As measured, SiC (phase not stated) has an ionisation energy of 6.46 eV (p-type; sum of electron affinity and band gap). When the (11-20) surface of 6H-silicon carbide (P63mc, #186) is calculated with r²SCAN, the E_vac − E_VBM is 5.6 eV.
We ran r2SCAN+rVV10 on a neutral S vacancy in ruarsite (RuAsS) (P21/c) and found that its change in total cell magnetization due to one vacancy is 0.00 Bohr magnetons.
When the (10-10) surface of Ga2Ni2Ge (P-3m1, #164) (no spin) is calculated with GGA-PBEsol, the surface formation energy is 1.2 J/m2.
We ran r²SCAN on Mn5La5O16 (P1, #1) and found that its total magnetic moment per atom is 0.7 μB per atom.
When Y2O4 (C2/m, #12) is calculated with derived from HSE06, and from the study of self-trapping (r2SCAN, with the carrier's self-interaction removed), with any spin-orbit correction, the calculated separation of the self-trapped hole level from the CBM (any SOC correction included in the gap) is 3.66 eV.
We ran r²SCAN on CoThY2 (Pnma, #62) and found that its enthalpy of formation is -0.1 eV per atom.
When a germanium-for-vanadium substitution (Ge_V) in Mg3V2O8 (magnesium orthovanadate) (Cmce, #64) is calculated with r2SCAN, against HSE06's band edges, the donor ionization energy is 4.02 eV, the defect emission peak energy is 2.91 eV and the classical barrier for nonradiative carrier capture is 3.29 eV.
We ran r2SCAN+rVV10 on the (102) surface of InAg2BS4 (I-4, #82) and found that its surface formation energy is 0.6 J/m2.
We ran the study of adsorption in HSE06+D4 (starting from r2SCAN's structures) on the (0001) surface of Cu4BaAs2 (R-3m, #166) and found that its ΔE_ads of H (HSE06-D4) is -0.64 eV, its HSE06-D4 adsorption energy of CO is -0.45 eV and its HSE06+D4 adsorption energy difference ΔE_H* − ΔE_CO* is -0.19 eV.
We ran r²SCAN on the (411) surface of Au4Cu5 (I4/mmm, #139) and found that its surface formation energy is 1.2 J/m2.
When the (10-10) surface of MoSc2O6 (P321, #150) (on: anion) is calculated with r²SCAN, the H adsorption energy at an anion site is -1.12 eV.
We ran r²SCAN on Ta5Si3N (P63/mcm, #193) and found that its density ρ is 12.93 g/cm3, its energy relative to competing phases is 57 meV per atom, its energy of cohesion is 7.26 eV per atom and its total DOS at the Fermi energy is 0.33 per eV per atom.
When Bi2Ba5O2 (Pnma, #62) is calculated with r2SCANh, the calculated minimum direct energy gap is 1.65 eV, the bandgap calculated with spin–orbit coupling (SOC) is 1.16 eV, the density ρ is 5.83 g/cm3 and the energy relative to competing phases is 30 meV per atom.
We ran r2SCAN+rVV10 on the (10-14) surface of InZnSbTe (R3m, #160) and found that its surface formation energy is 0.6 J/m2.
When interstitial aluminum (Al_i) in W2CuTbO8 (P-1, #2) is calculated with r2SCAN, against HSE06's band edges (remark: 4f levels left out), the defect acceptor level above the valence band edge is 2.25 eV and the depth of the deepest CTL from the closest band edge is 1.26 eV.
When AgPr2KS4 (Cmcm, #63) is calculated with r2SCAN+rVV10 (remark: 4f moments left out), the total magnetic moment per atom is 0.0 μB per atom.
We ran r2SCAN+rVV10 on the (0001) surface of Al2Mg2Po5 (P-3m1, #164) and found that its electron affinity at the semilocal level is 4.11 eV and its ionization potential (semilocal DFT) is 4.23 eV.
When a vanadium-for-silicon substitution in keatite (silica) (P43212, #96) is calculated with the study of a defect (r2SCAN, along one configuration coordinate), the FWHM of the defect emission band at 300 K is 0.87 eV and the defect Huang-Rhys factor S is 9.8.
We ran GGA-PBEsol on Al5CuW2 (P4/mmm, #123) and found that its average surface energy of the equilibrium crystal shape is 2.10 J/m2, its flatness of the equilibrium crystal shape is 1, its crystal elongation from the Wulff construction is 1.03, its particle sphericity from the Wulff construction is 0.94 and its ΔE_f (5 nm particle) is 0.110 eV per atom.
We ran the study of adsorption in BEEF-vdW (on RPBE's structures) on the (110) surface of Ir2Ni (Immm, #71) and found that its standard deviation of the oxygen adsorption energy over the BEEF-vdW ensemble is 0.15 eV, its standard deviation σ_BEEF of the binding energy of adsorbed CO is 0.14 eV and its BEEF-vdW ensemble spread of the difference between the O* and CO* binding energies is 0.22 eV.
When Na2YCO3F3 (Pbca, #61) is calculated with HSE, the calculated band-gap energy is 7.5 eV.
We ran r²SCAN on the (0001) surface of Hf4GaN2 (P63/mmc) and found that its surface formation energy is 2.4 J/m2.
When MgNa2Te2 (Ibam, #72) is calculated with r²SCAN, the bulk elastic modulus is 21 GPa.
We ran r2SCAN+rVV10 on Ba6As3O2 (I4/mmm, #139) and found that its shear modulus G is 17 GPa and its Young's modulus (Y) is 44 GPa.